## monoclinic CoIrGeSi (space group P2_1, No. 4), neutral Si vacancy, 32-atom cell
r2SCAN meta-GGA results
density of electronic states g(E) within roughly 0.4 eV on either side of the Fermi level: 0.348 states/eV per atom
spin polarisation near the Fermi level: -34.74 %
total spin magnetic moment of the cell: 5.91 μ_B
largest on-site spin moment: 1.108 μ_B

## hexagonal MoNbS4 (space group P-6m2, No. 187)
DFT-LDA results
density of electronic states g(E) within roughly 0.4 eV on either side of the Fermi level: 0.363 states/eV per atom

## cubic Cd13K (space group Fm-3c, No. 226)
DFT (PBE) results
remark: doubtful: the k-mesh, or the interpolation on it, may be too coarse
density of electronic states g(E) within roughly 0.4 eV on either side of the Fermi level: 0.232 states/eV per atom

## SnCuO2 (space group P4mm), Al substituting for Cu, 1 in 8
r2SCAN meta-GGA results
density of electronic states g(E) within roughly 0.4 eV on either side of the Fermi level: 0.238 states/eV per atom